DFT results

Crystal, Space group, Method, Interband ε2 (0.5 eV), Interband ε2 (0.75 eV), Interband ε2 (1 eV), Interband ε2 (1.25 eV), Interband ε2 (1.5 eV), Interband ε2 (2 eV)
Hf4PdAu, P4/mmm, r²SCAN, 50, 45, 36, 26, 23, 24